DFT results

| Formula | Space group | System | Theory | Remark | Result |
|---|---|---|---|---|---|
| LuTaS4 | C2/c | +1.5% uniaxial strain along [001] | rVV10 | - | calculated direct gap Eg,dir 0.715 eV |
| BaAgZn2Ga | Imm2 | P = 1 GPa | DFT (PBEsol) | - | D(E) averaged from about 0.2 eV below to about 0.2 eV above EF 0.496 states/eV per atom |
| Ti2PtRhCu2Al2 | P-4m2 | - | SCAN | - | calculated Eg 0.00 eV |
| In2Ga4AlAsSb6 | Cm | - | HISS | - | volume 29.1 Å3/atom |
| HgBe5S3Se3 | P3m1 | - | HSE06 hybrid DFT | - | lowest zone-center optical phonon frequency (negative if imaginary) 32.43 cm^-1 |
| Ag4TiTe4 | I-42m | - | HISS+SOC | without LO-TO splitting | highest Γ-point phonon frequency 259 cm^-1 |
| AlVO4 | P2/c | - | DFT (PBEsol) | - | electron band mass 1.88 m_0 |
| AgZn2AlO4 | I-42m | - | SevenNet-0 (machine-learned potential) | - | bulk modulus B 120 GPa |